First-principles data

- GaSb:Ge (F-43m, [Ge] = 1.1×10²¹ cm⁻³, 6.25% of the Sb sublattice), without spin-orbit coupling, r2SCAN+rVV10 cell size and shape kept as before doping, periodically spaced neutral dopants: LAK on r2SCAN geometries (remark: not checked against measurements) M_rms·V_cell for dopant scattering of holes (q = 0.73 Å⁻¹, states 0.32 eV from E_v) 38 eV Å³
- GaAs (F-43m) with Hg on 6.25% of the Ga sites (1.4×10²¹ cm⁻³), periodic array of neutral dopants, at the undoped r2SCAN lattice, no spin-orbit coupling: TASK on r2SCAN geometries (remark: not checked against measurements) M_rms·V_cell for dopant scattering of holes (q = 0.78 Å⁻¹, states 0.29 eV from E_v) 130 eV Å³